Simulation summary

Cu₂PdSn (Fm-3m) | PBEsol | frequency of the lowest Γ-point optical mode (negative values denote imaginary frequencies): 123.8 cm-1
cubic Mg₂Ge | r2SCAN | average volume per atom: 21 A^3/atom
CoCu₂ (I4/mmm), +1.2% shear deformation between [001] and [100] | PET-OMat-S (machine-learned potential) | strain energy per atom: 0.452 meV atom⁻¹ | shearing stress (τ): 1.050 GPa
H₄AlNF₄ (I4/mcm) | LDA | calculated VBM–CBM gap: 7.2 eV
NbOBr₃ (C2/m) | r2SCAN+D3(BJ) | ⟨d⟩ from the Nb site to its 3 NNs: 2.029 Å
Ni₄In (P-6m2), in the Cu₄In lattice | r2SCAN | net magnetization: 0.5 Bohr magnetons per atom
wurtzite ZnO (P6₃mc) | GW (G0W0 from PBE) | calculated VBM–CBM gap: 2.0 eV [observed: band gap = 3.3 eV (298 K)]
IrCo₃ (Cmc2₁) | PBE | lattice parameter a: 8.292 Å | unit-cell parameter b: 5.134 Å | cell length c: 4.494 Å | density ρ: 12.81 g/cm^3 | mean NN distance: 2.524 Å
Au2Cu2In3Sn (Pmm2), +1% biaxial strain in the (001) plane | PW91 | DOS near EF (about ±0.2 eV): 0.342 states/eV per atom
YAgVO₄ (P4/nmm) | PBE+U | lattice parameter a: 3.577 Å | cell length c: 15.71 Å
Sb (Pm-3m), started as Pm-3m | PBEsol | bulk modulus B: 63 GPa [observed: Sb (rhombohedral, R-3m): bulk modulus = 38.2 GPa]
BiSbS₃, ultrathin sheet | r2SCAN | mean NN distance: 2.588 Å | thickness t measured between outermost atomic centres: 6.485 Å | lattice parameter a: 3.931 Å | unit-cell parameter b: 7.228 Å | average S-site bond length (first coordination sphere): 2.855 Å
ordered Zr₀.₅Ti₀.₅N (P-6m2), starting from the P3m1 structure | PBEsol (remark: doubtful: it includes the strain energy of another functional's geometry) | formation energy per atom: -1.8 eV/atom
ordered Hf₀.₇₅Zr₀.₂₅O₂ (Cmmm), at a pressure of 5 GPa | MACE-MPA-0 (machine-learned potential) | average volume per atom: 11 A^3/atom
InCu7O4 (C2/m), -3% biaxial strain in the (100) plane, other dimensions held | MACE-MPA-0 (machine-learned potential) | strain energy per atom: 11.42 meV atom⁻¹ | average in-plane normal stress (+ tensile, − compressive): -4.571 GPa
Pb₂FeBiO₆ (P4/mmm), in the Pb₂FeNbO₆ lattice | RPBE | DOS near EF (about ±0.2 eV): 0.206 states/eV per atom | spin polarisation in the vicinity of the Fermi level: -2.78 % | maximum local spin moment: 3.165 μB